Calculated properties

Crystal	Space group	System	Theory	Result
CdPb<sub>4</sub>Se<sub>5</sub>	I4/mmm, tetragonal	biaxial ε<sub>∥</sub> = +2%, (110) plane	r2SCAN	volume 29.5 Å³ per atom
H<sub>2</sub>VO<sub>3</sub>	C2/c, monoclinic	antiferromagnetic order between adjacent (001) planes	MGGAC	largest spin moment on one atom 1.044 μB
W5Se8Te2	P3m1	-	HSE12	density of states within about 0.4 eV of the Fermi level 0.259 states/eV per atom
ZnIn4P4Se	R3m	+1.6% biaxial strain in the (0001) plane	HSE06	volume 25.8 Å³ per atom
Cs<sub>3</sub>K<sub>2</sub>AgSb<sub>2</sub>	R-3m, rhombohedral	biaxial ε<sub>∥</sub> = -2.4%, (10-10) plane	HSE06	strain normal to the (10-10) plane 1.423 %
Cd7BeS6Se2	P3m1	-1% biaxial strain in the (11-20) plane	r2SCAN	calculated band gap 1.16 eV
MnCoZn<sub>2</sub>	I4/mmm, tetragonal	pressure: 9 GPa	PBEsol	density of states within about 0.2 eV of the Fermi level 0.568 states/eV per atom; mean Fermi velocity 4.260 10⁵ m/s; spin polarisation near the Fermi level -37.34 %; largest spin moment on one atom 3.075 μB; magnetocrystalline anisotropy per volume (positive for an easy axis) 1.269 MJ/m³; orbital moment of the most magnetic element 0.015 μB
ordered PbSe<sub>0.4</sub>S<sub>0.4</sub>Te<sub>0.2</sub>	Immm, orthorhombic	in the Ba<sub>5</sub>Se<sub>2</sub>S<sub>2</sub>Te lattice	GAM	calculated band gap 0.70 eV